Measurements on bulk FNdS (tetragonal, PbFCl type, P4/nmm) find an optical gap of 2.6 eV (diffuse reflectance). HISS predicts that the (001) facet of PbFCl-type FNdS (6.8 Å thick) has a theoretical band-gap energy of 3.1 eV.
HSEsol gives the (10-11) facet of Rh2NiAl4 intermetallic in #166 (14.1 Å thick) a density of states within about 0.2 eV of the Fermi energy of 0.262 states/eV per atom.
r²SCAN predicts that BeMg4S4Se2Zn in #38 has an electron effective mass m* of 0.39 mₑ.
HSE06 predicts that the (110) facet of cesium sodium titanium fluoride (Cs2NaTiF6) in #225 (9.3 Å thick) has a CBM depth below vacuum of 1.4 eV.
vdW-DF2 gives the (100) facet of Ru2Ir3Co2 intermetallic in #12 (8.7 Å thick) (remark: doubtful: it includes the strain energy of another functional's geometry) an E_surf of 2.1 J/m2.
HSE06 gives the (001) facet of Mn2Pd3 intermetallic in #139 (15.5 Å thick) (remark: not the ground state) a vacuum work function of 4.5 eV.
vdW-DF-C09 predicts that GePbSi2Y3 in #2 has a density of states within about 0.4 eV of the Fermi energy of 0.458 states/eV per atom.
r2SCAN+SOC gives a neutral Sn vacancy (site 2 of 3) in Sn3Ge7Si6 in Cm (32-atom cell) a density of states within about 0.4 eV of the Fermi energy of 0.161 states/eV per atom.
N12 gives SiGeC2 in Pmn21 a cell volume per atom of 11 A^3/atom.
rev-vdW-DF2 predicts that A15 PdV3 in #223 has a density of states within about 0.4 eV of the Fermi energy of 1.359 states/eV per atom.
r²SCAN gives G-phase Al12Mn a density of states within about 0.4 eV of the Fermi energy of 0.283 states/eV per atom.
r²SCAN predicts that Bi substituting for Te (next to 2 Ba and 2 La) in BaLa2Te4 in Cmcm (1 in 16) has a total spin moment m_s of the cell of 1 μB and a largest on-site spin moment of 0.476 μB.
SCAN+rVV10 gives Ga2NP in #8 a theoretical ε(lowest unoccupied) − ε(highest occupied) of 0.062 eV.
r2SCAN-L predicts that CsCl-type InPd has a density of states within about 0.4 eV of the Fermi energy of 0.345 states/eV per atom.
MACE-MPA-0 (machine-learned potential) predicts that neutral antisite Cu on the Pt sublattice (CuPt) in PtAu2Cu3 intermetallic in #12 (relative to the pure elements, supercell of 36 atoms) has an E_form of 0.4 eV.
HSE06 gives a neutral Ga-on-Al antisite in Ga3AlAs2Sb2 in C2 (32-atom cell) a theoretical largest spacing between adjacent energy levels near the Fermi level of 1.213 eV and a theoretical ε(lowest unoccupied) − ε(highest occupied) of 1.213 eV.
PET-OMat-S (machine-learned potential) predicts that a neutral Se vacancy (VSe) (site 1 of 3) in BSc6Se5 in #12 (relative to the pure elements, supercell of 36 atoms) has an E_form of 3.9 eV.
PBEsol predicts that Pb replacing Ga (PbGa) in ZrNi4Ga intermetallic in #216 (1/4 substitution) has a substitution energy of 1.3 eV.
r2SCAN+D3(BJ) predicts that a sheet of tantalum palladium telluride (TaPdTe5) in #63 (layer number N = 1) has a density of states within about 0.2 eV of the Fermi energy of 0.334 states/eV per atom.
PBEsol predicts that B substituting for C (next to 2 W) in YWC2 in Pnma (1 in 16) has a density of states within about 0.4 eV of the Fermi energy of 0.323 states/eV per atom.
LDA gives Mo replacing Cr (MoCr) in LiMgPdSn-type CoCrFeGa (1/8 substitution) a density of states within about 0.4 eV of the Fermi energy of 1.141 states/eV per atom, a spin polarisation near the Fermi level of 64.19 %, a total spin moment m_s of the cell of 16.12 μB and a largest on-site spin moment of 1.513 μB.
r²SCAN predicts that Pb substituting for Al (site 4 of 4) in Al2BP2As in P3m1 (1 in 16) has a lattice parameter a of 3.729 Å, a lattice constant c of 18.59 Å, an average distance from the impurity site to the 4 nearest atoms of 2.592 Å and an atomic volume change ΔΩ/Ω_0 of 1.530 %.
PET-OMat-S (machine-learned potential) gives ZnCd5S2SeTe3 in Cm a Voigt–Reuss–Hill shear modulus of 15.93 GPa, an aggregate Young's modulus Y (VRH) of 42.41 GPa, a highest zone-center phonon frequency of the computed cell of 261.6 cm⁻¹, an alloy formation enthalpy from the Cm parent compounds Cd6S2SeTe3 and Zn6S2SeTe3 of 6.676 meV per atom, a Poisson's ratio (Voigt–Reuss–Hill average) of 0.331 and a v_L (polycrystal) of 3.473 km/s.
r2SCAN+SOC gives the (100) surface of BaZn2Sb2 in P4/nmm (7.6 Å film) a theoretical band-gap energy of 0.0 eV.
r²SCAN gives neutral antisite La on the Co sublattice (LaCo) in La2Ru3Co intermetallic in #166 (supercell size: 24 atoms) a density of states within about 0.4 eV of the Fermi energy of 0.993 states/eV per atom, a spin polarisation near the Fermi level of -9.68 %, a total spin moment m_s of the cell of 1.751 μB and a largest on-site spin moment of 1.386 μB.
PBEsol predicts that the (110) surface of VPd2Au2 in I4/mmm (7.8 Å film) has a vacuum work function of 5.0 eV.
HSE06 predicts that neutral antisite Rh on the Si sublattice (RhSi) in yttrium rhodium silicide (Y2Rh3Si) in #166 (supercell size: 24 atoms) has a density of states within about 0.4 eV of the Fermi energy of 0.439 states/eV per atom.
PET-OMAD-S (machine-learned potential) gives a neutral Pt vacancy (VPt) (site 1 of 3) in Pt5Ag intermetallic in #123 (supercell size: 24 atoms, chemical potential limit: Pt-rich) an E_form of 0.7 eV.
SOGGA predicts that Mg3Zr intermetallic in #123 has a density of states within about 0.4 eV of the Fermi energy of 0.605 states/eV per atom.
vdW-DF2 predicts that neutral antisite Ca on the Pb sublattice (CaPb) in CaPb3 intermetallic in #221 (supercell size: 32 atoms) (remark: doubtful) has a density of states within about 0.4 eV of the Fermi energy of 0.537 states/eV per atom.
PBEsol predicts that Ca4Rh4In15Sn intermetallic in #38 has a density of states within about 0.4 eV of the Fermi energy of 0.253 states/eV per atom.
r²SCAN predicts that potassium indium gallium sulfide (K2InGaS4) in #7 has a formation energy of -1.2 eV/atom.